First-principles data

Task: estimate the r2SCAN ΔSCF result for an added N atom (bonded to 1 Si at 1.69 Å and 1 Ta at 1.78 Å with an angle of 129°; 2.0 Å into the amorphous SiO2 from the electrode's outer plane) at interstitial N (2.0 Å into the amorphous SiO2 from the electrode's outer plane) in a stack of TaN(001)/amorphous SiO$_{2}$/TaN(001) with an excess of 4.0 O atoms nm⁻² (remark: atoms' shifts narrowly missed their lab check; one small model of the interface; atoms move off their sites).
Answer: N 1s core-electron binding energy (CEBE) from the Fermi level, with one-line calibration to experiment 395.94 eV and ΔBE of N 1s (reference: mean line inside the electrode, defect absent) -2.10 eV

Task: estimate the LAK on r2SCAN geometries result for an O atom (bonded to 3 Ga; 3.60 Å from the defect) at interstitial H (charge -1; as a hydroxyl; nearest metals Ga at 2.3 Å, Ga at 2.4 Å, Ga at 2.6 Å, Ga at 2.7 Å and Zn at 3.1 Å) in amorphous Ga-Zn oxide (Ga:Zn = 5:1) (remark: such values missed their lab check; a learned potential made the glass; metals trap two of the electrons).
Answer: NQCC C_Q for ¹⁷O 5.86 MHz

Task: estimate the transition-state theory on rev-vdW-DF2//r2SCAN+rVV10 result for the reaction CH3* → CH2* + H* (decomposition of an adsorbed fragment; the group's H moves to a surface Ga atom that is two bonds from its site, and its C atom bonds to a surface As atom that is bonded to its site) at two bonded surface atoms (Ga-CH3 and As-H) on otherwise clean GaAs(110) surface (surface cell area 1.35 nm²) (remark: r2SCAN+rVV10 missed its lab check on barriers).
Answer: log10 of the rate coefficient for crossing the barrier, in s⁻¹, at 400 °C -8.9, log10 of the rate coefficient for crossing the barrier, in s⁻¹, at 550 °C -4.9 and log10 of the rate coefficient for crossing the barrier, in s⁻¹, at 700 °C -2.1

Task: estimate the r2SCAN result for Rh_i in amorphous Ta$_{3}$N$_{5}$ (mean over the most stable site of each cell) (remark: not checked against measurements; a learned potential made the glass).
Answer: (+3/+1) level relative to the valence band maximum 0.96 eV

Q: What does r2SCAN give for an O atom (bonded to 3 Ga; 2.74 Å from the defect) at an O vacancy holding one H (charge +1; as H on metal; the missing O was bonded to 3 Ga; nearest metals Ga at 1.7 Å, Ga at 1.9 Å, Ga at 2.8 Å, Ga at 2.9 Å and Ga at 3.2 Å) in amorphous Ga2O3 (remark: such values missed their lab check; a learned potential made the glass)?
A: The NQCC C_Q for ¹⁷O is 7.15 MHz and the quadrupolar asymmetry is 0.46.

Q: What does r2SCAN molecular dynamics give for the recoil ejection of W from the surface of pristine W(211) (W given momentum along the outward surface normal, 8 W-W bonds to the rest of the surface, no atom above it, 0.98 nm² cell, 0 K) (remark: not checked against measurements; the free atom's calculated spin isn't the real one's)?
A: The est. post-escape outward K.E. of W (recoil energy 10.59 eV) is 0.44 eV and the est. post-escape outward K.E. of W (recoil energy 13.75 eV) is 3.70 eV.

Q: What does optB88-vdW//rev-vdW-DF2 give for Co(acac)3 adsorbed on Si-terminated CoSi2(111) precovered with 6.1 Co per nm² (1.49 nm² cell, acac: acetylacetonate) (remark: the same calculation in rev-vdW-DF2 missed its lab check on clean surfaces)?
A: The adsorption energy ΔE$_{ads}$ (exothermic negative) is -2.38 eV and the shift in adsorption energy vs. the clean surface (positive if weaker) is -1.31 eV.

Task: estimate the r2SCAN with half a core hole result for an O atom (neighbours Zn at 2.03 Å (which has 5 O), In at 2.11 Å (5 O), In at 2.16 Å (6 O), In at 2.28 Å (7 O)) in amorphous In-Ga-Zn-O (In:Ga:Zn = 10:1:1) (defect-free quenched configuration #6, spectral broadening 1 eV, measured ZnO peak used as the energy calibration standard) (remark: such values missed their lab check; a learned potential made the glass).
Answer: oxygen K-edge photoabsorption onset (defined by σ reaching 0.25 Mb) 531.24 eV, spectral centroid E$_{c}$ of the oxygen K-edge absorption in the range 528 to 548 eV 538.73 eV, E$_{peak}$ (O K-edge XAS, peak 1 of 4) 533.2 eV, position of the 2nd of 4 oxygen K-edge absorption peaks 536.3 eV, oxygen K-edge NEXAFS peak position (3rd peak out of 4) 538.7 eV and position of the 4th of 4 absorption peaks at the O K edge 545.3 eV

Q: What does PBEsol (partly with r2SCAN force constants) + T-matrix and Boltzmann transport give for Li on the Si site ($\mathrm{Li_{Si}}$) in 3C-SiC (F-43m) (defect conc. 1E20/cm3, q = -1, 2 unpaired e⁻, excl. free-carrier scattering) (remark: the same calculation in r2SCAN missed its lab check on dopants that give free carriers; leaves out scattering by the defect's spin or reorientation; rough, as its electronic state depends on the k-points; sensitive to a small gap between the defect's levels)?
A: The mean phonon-defect scattering rate at 2 THz (mass perturbation only) is 0.041 ns⁻¹, the mean phonon-defect scattering rate at 3 THz (mass perturbation only) is 0.21 ns⁻¹, the mean phonon-defect scattering rate at 4 THz (mass perturbation only) is 0.67 ns⁻¹, the mean phonon-defect scattering rate at 6 THz (mass perturbation only) is 3.5 ns⁻¹, the mean phonon-defect scattering rate at 8 THz (mass perturbation only) is 14 ns⁻¹ and the mean phonon-defect scattering rate at 12 THz (mass perturbation only) is 84 ns⁻¹.

Q: What does r2SCAN give for vacancy-mediated Os diffusion in Nb$_{2}$N (P-31m) (on the Nb sublattice, in a pair with one Nb vacancy) (remark: not checked against measurements)?
A: The binding energy of the solute–vacancy pair (positive values mean binding) is 0.53 eV.

Q: What does PBE0-D3(BJ)//ωB97X-D3(BJ) give for the gas-phase ligand exchange SiHCl3 + SiF4 → SiHCl2F + SiClF3 (remark: not checked against measurements)?
A: The 298 K reaction enthalpy is 6.5 kJ/mol.

Q: What does r2SCAN give for Pb-doped Si$_{3}$Ge (P-4m2, 2.08% of Si sites substituted, 7.5×10²⁰ cm⁻³) (long-range-ordered alloy, q = 0 dopant with periodic images, nearest neighbors 2 Si and 2 Ge, r2SCAN lattice of the undoped host, site point group mm2) (remark: not checked against measurements; another form is close in energy, and other methods may prefer it)?
A: The relative change in lattice parameter c on relaxing the cell is 0.378 %, the in-plane lattice strain (⊥ c) on relaxing the cell is 0.378 %, the linear lattice dilation per unit dopant density is 5.02 Å3 and the computed band gap change due to dopant-induced lattice strain alone is 0.025 eV.

Q: What does HSE06-D3(BJ) on r2SCAN+rVV10 geometries give for AcBbA BcCaB-stacked bilayer In$_{2}$S$_{3}$ (α-In$_{2}$Se$_{3}$ structure) with the tetrahedral sides facing each other (biaxial strain of -2%, stacking sequence read from the bottom up, capital letters denote anions) (remark: not checked against measurements; a layer's own planes slip at some shifts, so it may keep its form only by symmetry)?
A: The potential step ΔV (upper minus lower vacuum) is 10.2 mV.

Q: What does HSE06 give for Si replacing Ti in the TiN(001) / a-Al$_{2}$O$_{3}$ / TiN(001) stack with 5.2 O atoms per nm² in excess (interface #1, 1.0 Å from the electrode's outermost atomic layer, first shell of 5 N and 1 O, 8.6×10¹³/cm²) (remark: one site in one model; the defect moves or rebonds away from this site; a hybrid's energy for a metal is a doubtful reference; not checked against measurements)?
A: The defect formation energy at the electrode's Fermi energy, with chemical potentials taken from Si and hcp Ti is 3.03 eV.

Task: estimate the G0W0@ωB97X-D3(BJ)//ωB97X-D3(BJ) result for gaseous HNO3 (name: nitric acid).
Answer: binding energy of occupied level 1, counted from the highest, with levels of like energy grouped 12.6 eV, binding energy of occupied level 2, counted from the highest, with levels of like energy grouped 12.9 eV, binding energy of occupied level 3, counted from the highest, with levels of like energy grouped 13.4 eV, binding energy of occupied level 4, counted from the highest, with levels of like energy grouped 14.0 eV, binding energy of occupied level 5, counted from the highest, with levels of like energy grouped 17.2 eV and binding energy of occupied level 6, counted from the highest, with levels of like energy grouped 19.1 eV

Task: estimate the r2SCAN result for Na on Cd's site next to a vacancy of Cd in zinc-blende CdTe (F-43m) (in its lowest form at each charge) (remark: the pair may not be bound; not checked against measurements).
Answer: lowest eigenvalue of the elastic dipole tensor in charge state -3, with the Fermi level at the VBM (positive for lattice expansion) -5.5 eV, intermediate principal value of the elastic dipole tensor (positive = expansive) for charge state -3, Fermi level at the VBM -5.4 eV and largest elastic dipole eigenvalue at charge -3, Fermi energy at the valence-band maximum (positive if the lattice expands) -5.0 eV